Simulation summary

AlRhBr<sub>6</sub> [#5]; HSE06+D3; calculated electronic band gap: 3.03 eV
MnV<sub>3</sub> [#65]; PET-OMat-S (machine-learned potential); incompressibility: 192 GPa
PdBaO<sub>3</sub> [#186], -2.4% axial strain in the [11-20] direction; B3PW91; calculated minimum direct band gap: 3.752 eV
GaSb<sub>2</sub>O<sub>4</sub>Br [#123], in the InSb<sub>2</sub>O<sub>4</sub>Br lattice; HSE06 hybrid DFT; calculated electronic band gap: 1.88 eV